- triclinic CuGeF6 [P-1, No. 2]: WC (remark: doubtful: it includes the strain energy of another functional's geometry) formation energy from the elements -2.03 eV per atom